Simulation summary

Q: What does PBEsol+D3(BJ) give for ordered Al0.75Ga0.25As (space group P-43m) (+3% equibiaxial strain in (111)) (remark: doubtful)?
A: The mean electron mass is 0.13 electron masses.

Task: estimate the PBE+D3(BJ) result for ordered In0.75Ga0.25Se0.625S0.375 (space group P3m1) (-3% strain applied along the [1-100] axis).
Answer: mean electron mass 0.11 electron masses

Q: What does PBEsol give for CdZn5S6 (space group P3m1) (under an applied pressure of 1 GPa)?
A: The mean electron mass is 0.17 electron masses.

Task: estimate the PBE result for GaAlN2 (space group Cm) (+2.4% biaxial strain in the (001) plane).
Answer: mean electron mass 0.22 electron masses

Task: estimate the PBEsol result for a 2D sheet of MgAl2H8 (in-plane εxx = εyy = +1.5%).
Answer: mean electron mass 0.39 electron masses

Task: estimate the RPBE result for YGaAl2N4 (space group P-42m) (+5.4% shear strain between [110] and [001]).
Answer: mean electron mass 0.24 electron masses

Task: estimate the PBEsol result for ZnS (space group P6_3mc) (+2% equibiaxial strain in (0001)).
Answer: mean electron mass 0.16 electron masses
As measured, unstrained ZnS (phase not stated) has an electron mass of 0.28 m_e (at Γ).

Task: estimate the PBE result for ScTaO4 (space group P-4m2) (at 10 GPa).
Answer: mean electron mass 0.64 electron masses

Q: What does PBEsol give for SnMgO2 (space group P2_1/m)?
A: The mean electron mass is 0.64 electron masses.

Q: What does PBEsol give for KLiSnN2 (space group P-4m2) (+0.5% biaxial strain in the (100) plane)?
A: The mean electron mass is 0.19 electron masses.

Q: What does SCAN give for RbZn2BO3H2 (space group R32) (on the lattice of RbZn2BO3F2)?
A: The mean electron mass is 0.67 electron masses.

Task: estimate the PBE+D3(BJ) result for ordered W0.5Mo0.5SSe (space group Pm) (+3% equibiaxial strain in (001)).
Answer: mean electron mass 0.43 electron masses

Q: What does RPBE give for Hf2N2S (space group P6_3/mmc) (-4.5% equibiaxial strain in (0001))?
A: The mean electron mass is 0.39 electron masses.

Q: What does PBE+U give for Zn2VAsO7 (space group C2/m) (ordered, space group C2/m, 100% unlike pairs)?
A: The mean electron mass is 2.81 electron masses.

Q: What does r²SCAN give for ordered Hf0.2Zr0.8O2 (space group R-3m) (under an applied pressure of 20 GPa)?
A: The mean electron mass is 0.84 electron masses.

Q: What does r²SCAN give for Al3GaO6 (space group Cm) (-4.5% biaxial strain in the (010) plane)?
A: The mean electron mass is 0.38 electron masses.